{"formula": "monoclinic uranyl selenite(10-1) surface", "sg": "No. 11", "xc": "r²SCAN+rVV10", "remark": "perhaps lowered by a distortion", "γ_surf [J/m^2]": 0.54}
{"formula": "rhombohedral Ba₃HgPd₈(0001) surface", "sg": "No. 160", "case": "alternative termination", "xc": "r2SCAN meta-GGA", "γ_surf [J/m^2]": 0.86}